Simulation summary

Q: What does a mean-field microkinetic model on rev-vdW-DF2 (worse than guessing on published processes) give for thermal AB-cycle ALD of Ti5Si3 (A = Ti(CH3)Cl3, B = SiH2I2) on Si/Ti-terminated Ti5Si3(0001) (doses: 10 Pa for 2 s then 100 Pa for 10 s, with 5 s purges) (remark: this model missed its lab check; growth from the precursor alone may be false; the model has no sink for the precursor's carbon, so any that stays limits growth; saturation is unsure, as dense layers rebuild the surface; no growth of Ti5Si3, with solid SiC favoured; that may be false, as this functional puts deposition too far uphill)?
A: The net growth per cycle (GPC) of Si at 400 °C is 0.00 atoms/nm² and the net growth per cycle (GPC) of Ti at 400 °C is 0.00 atoms/nm².

Task: estimate the result of a mean-field microkinetic model on optB88-vdW//rev-vdW-DF2 (worse than guessing on published processes) for thermal ALD of TiSi on Si-terminated TiSi(210) (axes b < c < a) from TiCpCl3, then SiH3N(CH3)2 (doses: 10 Pa for 2 s then 100 Pa for 10 s, with 5 s purges) (remark: this model missed its lab check; the model has no sink for the precursor's carbon, so any that stays limits growth; some by-products' volatility is assumed; no growth of TiSi, with solid SiC favoured; that may be false, as this functional puts deposition too far uphill).
Answer: net growth per cycle (GPC) of Si at 100 °C 0.00 atoms/nm², net growth per cycle (GPC) of Ti at 100 °C 0.00 atoms/nm², net growth per cycle (GPC) of Si at 200 °C 0.00 atoms/nm² and net growth per cycle (GPC) of Ti at 200 °C 0.00 atoms/nm²